Mg₄Ag₃ in No. 148, neutral Ag monovacancy (V_Ag), 28-atom cell
functional: DFT-r2SCAN
remark: doubtful
density of states within about 0.4 eV of the Fermi level: 0.316 states/eV per atom

Ba3MgO in Pm-3m, N substituting for O, 1 in 8
functional: HSEsol
density of states within about 0.4 eV of the Fermi level: 0.749 states/eV per atom

D024 TiPd₃ in No. 194
functional: DFT-PBEsol
density of states within about 0.4 eV of the Fermi level: 0.471 states/eV per atom

2H-tantalum(IV) sulfide, Sn on the S site (Sn_S), 25% Sn
functional: DFT (LDA)
density of states within about 0.4 eV of the Fermi level: 0.493 states/eV per atom

TiPt₂Al in No. 123, neutral Ti monovacancy (V_Ti), 32-atom cell
functional: DFT (LDA)
density of states within about 0.4 eV of the Fermi level: 0.709 states/eV per atom

Ta₁₀Ge₅Si in No. 22
functional: r2SCAN+D3(BJ)
density of states within about 0.4 eV of the Fermi level: 0.348 states/eV per atom

FePt₄Pd₄ in No. 139
functional: DFT-PBEsol
density of states within about 0.4 eV of the Fermi level: 1.111 states/eV per atom
spin polarisation near the Fermi level: -8.37 %
largest spin moment on one atom: 3.214 μB

Ti₂Pd₃ in No. 12, In on the Ti site (In_Ti), 1 in 12
functional: mBEEF
density of states within about 0.4 eV of the Fermi level: 0.672 states/eV per atom

niobium monosulfide (NbS) in No. 156, B on the S site (B_S), 1 in 18
functional: DFT-PBEsol
density of states within about 0.4 eV of the Fermi level: 0.536 states/eV per atom

Cr in Im-3m
functional: AM05
density of states within about 0.4 eV of the Fermi level: 0.785 states/eV per atom

Ba2Ag4Sn3Bi in P-4m2
functional: DFT-r2SCAN
density of states within about 0.4 eV of the Fermi level: 0.438 states/eV per atom

TaWS₃Se in No. 6, Te on the S site (Te_S) (site 6 of 6), 1 in 12
functional: SOGGA
remark: doubtful: the cells may differ in a second way, such as a distortion that only some of them made, so their differences needn't come from the stated change
density of states within about 0.4 eV of the Fermi level: 0.453 states/eV per atom

Fe₂CoPtB₂ in No. 42, neutral B monovacancy (V_B), 36-atom cell
functional: DFT-r2SCAN
density of states within about 0.4 eV of the Fermi level: 0.558 states/eV per atom
spin polarisation near the Fermi level: -54.38 %
net spin moment of the cell: 40.56 μB
largest spin moment on one atom: 2.849 μB

Zr₄PtCu in No. 123
functional: r2SCAN+SOC
density of states within about 0.4 eV of the Fermi level: 0.681 states/eV per atom

Mg₂LaAg in No. 216, K on the La site (K_La), 1 in 8
functional: DFT-HSE06
density of states within about 0.4 eV of the Fermi level: 0.553 states/eV per atom

orthorhombic Cu2GeSe3 in Imm2, Zn substituting for Cu, 10% Zn
functional: vdW-DF3-opt2
density of states within about 0.4 eV of the Fermi level: 0.194 states/eV per atom

HfTi₃C₂ in No. 194, neutral H in an interstitial position (Hᵢ), 48-atom cell
functional: DFT-HSE06
density of states within about 0.4 eV of the Fermi level: 0.420 states/eV per atom

MnRh₅Se₈ in No. 119
functional: DFT-r2SCAN
remark: doubtful
density of states within about 0.4 eV of the Fermi level: 0.352 states/eV per atom
spin polarisation near the Fermi level: 16.18 %
largest spin moment on one atom: 4.096 μB

TiPd₂ in No. 139, W on the Pd site (W_Pd), 1 in 18
functional: DFT-r2SCAN
density of states within about 0.4 eV of the Fermi level: 0.668 states/eV per atom

V₂Mo₂Ge₃Si₅ in No. 38, Mn on the vanadium site (Mn_V) (next to 3 Ge and 7 Si), 1 in 6
functional: DFT-r2SCAN
density of states within about 0.4 eV of the Fermi level: 0.316 states/eV per atom

Pd₃PtGe₂ in No. 15
functional: mBEEF
density of states within about 0.4 eV of the Fermi level: 0.199 states/eV per atom

MgFe₂ in No. 227
functional: GAM
density of states within about 0.4 eV of the Fermi level: 0.961 states/eV per atom
spin polarisation near the Fermi level: -62.94 %
largest spin moment on one atom: 2.725 μB

FeCo₅Ga₆ in No. 12
functional: DFT-HSE06
density of states within about 0.4 eV of the Fermi level: 0.161 states/eV per atom

CaB4 in Pnma
functional: DFT-PBEsol
density of states within about 0.4 eV of the Fermi level: 0.038 states/eV per atom